{"formula": "polar orthorhombic (Pca21) HfO2 with Ti on 6.25% of the cation sites", "case": "(111) film at +2% biaxial strain, one quasi-random Hf30Ti2O64 cell", "xc": "DFT (PBEsol)", "remark": "not checked against measurements", "mean static permittivity (at fixed strain)": 27.6, "static permittivity normal to the film (at fixed strain)": 25.3, "mean optical permittivity": 5.25, "static permittivity along the long axis a (at fixed strain)": 23.3, "static permittivity along b (at fixed strain)": 30.3, "static permittivity along the polar axis c (at fixed strain)": 29.1}